| formula | space group | case | method | remark | result |
|---|---|---|---|---|---|
| Ga2 Mg5 Rh4 (001) surface | P-1, #2 | thickness t = 7.5 Å | optB86b-vdW | - | work function Φ 4.0 eV |
| Bi2S2Se | Immm | (010) surface, 13.8 Å film | hybrid DFT (HSE06) | - | computed E_gap 1.5 eV |
| C1 Pb2 Sn1 | Pmn2_1, #31 | - | PET-OMat-S (machine-learned potential) | - | maximum zone-centre phonon frequency ω_max of the modelled cell 518.6 1/cm |
| ordered Ga0.5Al0.5Sb (100) surface | Pmn2_1, #31 | thickness t = 4.3 Å | HSEsol+SOC | - | CBM depth below vacuum 3.7 eV |
| MoN | P3m1 | V substituting for Mo, 1 in 18 | DFT (r2SCAN) | - | substitutional energy -2.0 eV |
| Ga2 La1 Ni2 Sc1 (11-20) surface | P-3m1, #164 | thickness t = 8.5 Å | DFT-PBEsol | - | average DOS within approximately ±0.2 eV of the Fermi level 0.992 states/eV per atom |
| WZ InP | - | Ru_In, on 1 of 24 sublattice sites | hybrid DFT (HSE06) | doubtful: it includes the strain energy of another functional's geometry | substitutional energy 2.0 eV |
| Co7 Ge6 Zr4 | Im-3m, #229 | Fe_Co (6-fold site), on 1 of 14 sublattice sites | DFT (r2SCAN) | - | average DOS within approximately ±0.4 eV of the Fermi level 0.472 states/eV per atom |
| Mn1 Ni5 (100) surface | Cmmm, #65 | thickness t = 5.2 Å | hybrid DFT (HSE06) | - | computed E_gap 0.0 eV |
| ordered Hf0.5Zr0.5S0.5Se1.5 | P3m1, #156 | I_S (next to 3 Zr), on 1 of 6 sublattice sites | MS-B86bl | doubtful: the moment doesn't fit the electron count, so bands are partly filled on this k-mesh | computed largest Eg near the Fermi energy 0.212 eV; computed ε(lowest unoccupied) − ε(highest occupied) 0.000 eV |
| Ca1 Fe1 O5 Sb1 | C2/c, #15 | neutral Xe_i, 32-site supercell | DFT (r2SCAN) | - | total spin moment per cell 0.000 Bohr magnetons; largest on-site spin moment 3.881 Bohr magnetons |
| Pt7Cu4 | P-1 | neutral Cu vacancy (site 1 of 2), 33-atom cell | DFT-PBEsol | - | average DOS within approximately ±0.4 eV of the Fermi level 0.940 states/eV per atom |
| Sr3Zn2Sn4 | - | (110) film, about 9 Å thick (on the ordered crystal's own axes), with Si for the outermost Sn | DFT (LDA) | - | work function Φ 2.7 eV |
| CaF2 | Fm-3m | Co substituting for Ca, 1 in 8 | DFT-PBEsol | - | substitutional energy 7.6 eV |
| Co1 Ir2 Mo1 | Amm2, #38 | - | DFT-PBEsol | - | average DOS within approximately ±0.4 eV of the Fermi level 0.749 states/eV per atom; DOS spin polarization near EF 2.69 %; largest on-site spin moment 0.551 Bohr magnetons |
| Ge5 Ru3 Y2 | C2/c, #15 | Sn_Ge (4-fold site), on 1 of 20 sublattice sites | SOGGA11 | - | computed ε(lowest unoccupied) − ε(highest occupied) 0.000 eV |